Simulation summary

ordered Al0.25In0.75P0.5As0.25Sb0.25 [P1], +2% uniaxial strain along [010]
functional: MACE-MPA-0+D3(BJ) (machine-learned potential)
strain energy per atom: 1.477 meV/atom
uniaxial stress (tension positive): 0.901 GPa

Zn5S2Se3 [Imm2], +2.4% uniaxial strain along [010], other dimensions held
functional: Stillinger-Weber (force field)
strain energy per atom: 4.629 meV/atom
uniaxial stress (tension positive): 2.859 GPa